Computed values

HCOOH adsorbed on θ-TaN(0001) terminated by a complete layer of NH at the sites of the next N, molecularly adsorbed at 1.12 per nm² by vdW-DF2 (remark: not checked against measurements; an idealized termination) → binding energy to the surface (negative if bound) -0.37 eV
MoF₆ adsorbate on non-crystalline HfO₂ with an areal density of 6.7 OH groups per nm², molecularly adsorbed at 0.84 per nm² by rev-vdW-DF2//r²SCAN+rVV10 (remark: not checked against measurements; partly dissociated, with a bond stretched by over 18%; one small patch, and a learned potential made the glass; a bond of the surface opens) → binding energy to the surface (negative if bound) -1.69 eV
CH3 adsorbed on Al/Ni-terminated NiAl(110) precovered with 6.4 CH per nm², 0.94 nm² cell by rev-vdW-DF2 (remark: this method missed its lab check on clean surfaces; the layer rearranges into a lower form than its reference) → ΔE_ads (negative for stable adsorption) -1.71 eV, change in adsorbate binding energy from the clean surface (positive = weakened, negative = strengthened) -0.03 eV
SiMe3(OMe) adsorbed on amorphous Al2O3 with 7.2 OH per nm², molecularly adsorbed at 0.90 per nm² by ωB97M-V//r²SCAN+rVV10 (remark: not checked against measurements; one small patch, and a learned potential made the glass; the surface is metastable, as it has a lower form) → binding energy to the surface (negative if bound) -1.28 eV
Co(0001) with adsorbed OCHCHCO by rev-vdW-DF2 (remark: this method missed its lab check) → ΔE_ads (negative for stable adsorption) -2.09 eV, ΔEf (vs. H₂O(g), CH₄(g), H₂(g)) 3.90 eV
SiCl₄ adsorbate on Si–CH₃-functionalized α-cristobalite SiO₂(101) (Si–CH₃: 4.9 nm⁻²), molecularly adsorbed at 0.61 per nm² by CCSD(T)-corrected RPA+rSE//r²SCAN+rVV10 (remark: not checked against measurements) → binding energy to the surface (negative if bound) -0.27 eV
SiH4 adsorbed on bare Si(100), with buckled dimers (p(2×2)), coverage 0.85 per nm², intact by r²SCAN+rVV10 (remark: this method missed its lab check; at best metastable, as a reacted form is lower in r2SCAN+rVV10) → binding energy to the surface (negative if bound) -0.43 eV
TaCl₅ adsorbed on the hydroxylated monoclinic ZrO₂ (1̄11) surface (4.5 bridging OH/nm²), molecularly adsorbed at 0.75 per nm² by HSE06-D3//r²SCAN+rVV10 (remark: not checked against measurements; a bond of the surface opens) → binding energy to the surface (negative if bound) -3.32 eV
MoO₂F adsorbed on Mo(110) with an C precoverage of 7.1 nm⁻², supercell area of 1.12 nm² by RPBE//rev-vdW-DF2 (remark: the same calculation in rev-vdW-DF2 missed its lab check on clean surfaces; the surface itself rearranges; the layer has a lower arrangement that the search missed; the search may have missed a lower arrangement of the layer; may include a further rebuilding of the surface) → ΔE_ads (negative for stable adsorption) -4.63 eV, change in adsorbate binding energy from the clean surface (positive = weakened, negative = strengthened) -0.81 eV
H₂O adsorbate on a clean IrO₂(110) substrate, molecularly adsorbed at 0.83 per nm² by vdW-DF2 (remark: the same calculation in r2SCAN+rVV10 missed its lab check; the thin slab distorts) → binding energy to the surface (negative if bound) -1.42 eV
MeOH adsorbed on β-Si3N4(0001) with 6.0 NH2 and 6.0 NH per nm², molecularly adsorbed at 0.67 per nm² by ωB97M-V//r²SCAN+rVV10 (remark: not checked against measurements) → binding energy to the surface (negative if bound) -0.50 eV
CuCl on CH₃CH(CH₂)CH₃-covered, Al-terminated θ-CuAl₂(001) (CH₃CH(CH₂)CH₃ coverage 3.4 nm⁻²), supercell area of 1.46 nm² by r²SCAN+rVV10//rev-vdW-DF2 (remark: the same calculation in rev-vdW-DF2 missed its lab check on clean surfaces; the surface itself rearranges) → ΔE_ads (negative for stable adsorption) -3.65 eV
NO adsorbed on bare Si0.5Ge0.5(100), with buckled dimers (p(2×2)), coverage 0.82 per nm², intact by HSE06-D3//r²SCAN+rVV10 (remark: the same calculation in r2SCAN+rVV10 missed its lab check; one random arrangement of the alloy; at best metastable, as a reacted form is lower in r2SCAN+rVV10; a bond of the surface opens) → binding energy to the surface (negative if bound) -1.17 eV
2,2,6,6-tetramethyl-3,5-heptanedione (enol) adsorbed on bare β-Mo2N(001), molecularly adsorbed at 0.69 per nm² by rev-vdW-DF2 (remark: the same calculation in r2SCAN+rVV10 missed its lab check; the surface is metastable, as it has a lower form) → binding energy to the surface (negative if bound) -2.80 eV
AlMe2Cl adsorbed on bare rutile TiO2(110), coverage 0.87 per nm², intact by HSE06-D3//r²SCAN+rVV10 (remark: not checked against measurements; depends on the slab's thickness; counts from the monomer, though the vapour can be largely dimers) → binding energy to the surface (negative if bound) -2.27 eV
bis(N,N'-diisopropylacetamidinato)nickel adsorbed on bare NiSi(010), in the setting Pnma, whose b is the shortest axis, molecularly adsorbed at 0.44 per nm² by r²SCAN+rVV10 (remark: not checked against measurements; partly dissociated, with a bond stretched by over 18%; the thin slab distorts; the surface is metastable, as it has a lower form) → binding energy to the surface (negative if bound) -3.80 eV
adsorption structure of Mo(CO)₆ on bare, non-hydroxylated α-MoO₃(010), molecularly adsorbed at 0.77 per nm² by r²SCAN+rVV10 (remark: not checked against measurements) → binding energy to the surface (negative if bound) -0.47 eV
NH₃ adsorbate on a clean TiN(100) substrate, molecularly adsorbed at 0.86 per nm² by r²SCAN+rVV10 (remark: this method missed its lab check; the program warned about an electronic state) → binding energy to the surface (negative if bound) -0.94 eV
Al(C₂H₅)F₂ on Al-terminated gamma-TiAl(110) by rev-vdW-DF2 (remark: this method missed its lab check) → ΔE_ads (negative for stable adsorption) -1.97 eV, E_f (vs. Al(s), CH₄(g), HF(g), H₂(g)) -3.22 eV
AlCl3 adsorbed on bare bixbyite In2O3(111), coverage 0.56 per nm², intact by RPA+rSE@PBEsol//r²SCAN+rVV10 (remark: not checked against measurements; counts from the monomer, though the vapour can be largely dimers) → binding energy to the surface (negative if bound) -3.08 eV
Hf(NMe2)4 on the clean Ta(110) surface, molecularly adsorbed at 0.81 per nm² by vdW-DF2 (remark: the same calculation in r2SCAN+rVV10 missed its lab check) → binding energy to the surface (negative if bound) -1.67 eV
Al(CH₃)₂F adsorbed on the Al-terminated Al₃Ti(110) surface by rev-vdW-DF2 (remark: this method missed its lab check; some starts fell apart, so it may be short-lived) → ΔE_ads (negative for stable adsorption) -1.33 eV, E_f (vs. Al(s), CH₄(g), HF(g), H₂(g)) -1.43 eV
HexSH adsorbed on diamond(100)-(2×1), with one H on each dimer atom, molecularly adsorbed at 0.99 per nm² by ωB97M-V//r²SCAN+rVV10 (remark: not checked against measurements) → binding energy to the surface (negative if bound) -0.73 eV
HF adsorbed on InP(100)-(2×2), ending in P dimers with one H each, molecularly adsorbed at 0.72 per nm² by RPBE-D3//r²SCAN+rVV10 (remark: not checked against measurements) → binding energy to the surface (negative if bound) -0.30 eV
EtNH2 adsorbed on bare Rh(111), molecularly adsorbed at 1.01 per nm² by rev-vdW-DF2 (remark: the same calculation in r2SCAN+rVV10 missed its lab check) → binding energy to the surface (negative if bound) -1.40 eV
W(110) with adsorbed WO₂Cl₂ by rev-vdW-DF2 (remark: this method missed its lab check; a pose with a barely broken bond is lower; some starts fell apart, so it may be short-lived) → ΔE_ads (negative for stable adsorption) -4.10 eV, E_f (vs. W(s), HCl(g), H₂O(g), H₂(g)) -4.88 eV
atomic N on free-standing single-layer MoS₂, coverage of 0.72 nm⁻² by r²SCAN+rVV10 (remark: not checked against measurements) → binding energy to the surface (negative if bound) -1.12 eV, energy of adsorption from half an isolated N₂ molecule 3.67 eV
cyclo[CH(SiI3)CHCHCHCH] adsorbed on Si-terminated CoSi2(111) by r²SCAN+rVV10//rev-vdW-DF2 (remark: the same calculation in rev-vdW-DF2 missed its lab check) → ΔE_ads (negative for stable adsorption) -1.31 eV, E_f (vs. HI(g), SiH₄(g), CH₄(g), H₂(g)) 3.18 eV
SiH₄/m-WO₃(001) (clean surface), molecularly adsorbed at 0.92 per nm² by HSE06-D3//r²SCAN+rVV10 (remark: not checked against measurements; at best metastable, as a reacted form is lower in r2SCAN+rVV10) → binding energy to the surface (negative if bound) -0.54 eV
Mg(EtCp)2 adsorbed on bare Cu(111), molecularly adsorbed at 0.67 per nm² by r²SCAN+rVV10 (remark: this method missed its lab check; at best metastable, as a reacted form is lower in r2SCAN+rVV10) → binding energy to the surface (negative if bound) -1.24 eV
adsorbed SiCl₃OC(CH₃)(CHC(CH₃)(O)) on IrSi(011) (Si termination, lattice parameters b < a < c) by RPBE//rev-vdW-DF2 (remark: the same calculation in rev-vdW-DF2 missed its lab check; a lower, chelated state may have been missed) → ΔE_ads (negative for stable adsorption) -0.47 eV, formation energy with respect to gaseous CH₄, H₂O, SiH₄, HCl and H₂ 3.58 eV
Ta(NtBu)(NEt2)3 adsorbed on bare Ru(0001), molecularly adsorbed at 0.63 per nm² by vdW-DF2 (remark: the same calculation in r2SCAN+rVV10 missed its lab check) → binding energy to the surface (negative if bound) -0.74 eV